Simulation summary

rev-vdW-DF2//r²SCAN+rVV10 predicts that the reaction SiMe2(NMe2)2 → SiMe2(NMe2)* + NMe2* (SiMe2(NMe2)2 = bis(dimethylamino)dimethylsilane) on bare Co(0001) slab (0.84 nm² cell) (remark: not checked against measurements) has a reaction energy before product desorption, relative to the separated reactants, with the surface annealed of -1.18 eV.

optB88-vdW//rev-vdW-DF2 predicts that Al(CH₃CH(CH₂)CH₃)3 + ScI₃ → Al(CH₃CH(CH₂)CH₃)3I + ScI₂ (all species adsorbed, Al₃Sc(111), Al/Sc termination) (remark: this method puts whole depositions too far uphill; an adsorbate has partly split) has a ΔE_r (each adsorbed species calculated separately) of 1.01 eV.

rev-vdW-DF2//r²SCAN+rVV10 predicts that the reaction O-AlEt2* + NH2 → O-AlEt(CH2CH2)* + NH3 (hydrogen abstraction by a radical; following O-H* + AlEt3 → O-AlEt2* + C2H6; the grafted Al is bonded to one O and one OH of the surface) on α-cristobalite SiO₂(101) surface with 4.9 single silanol groups/nm² (1.63 nm² cell) (remark: not checked against measurements) has a ΔE_rxn (separated reactants → separated products) of -0.60 eV, a ΔE_rxn from separated reactants to products still adsorbed on the surface of -1.37 eV and an energy cost of releasing the product molecule from the surface into the gas phase of 0.76 eV.

r²SCAN+rVV10//rev-vdW-DF2 gives the SiHCH₃* → CH₃* + SiH* step on the Si-terminated PtSi(011) surface, indexed with b < a < c (remark: not checked against measurements) a ΔE_r (each adsorbed species calculated separately) of -0.50 eV.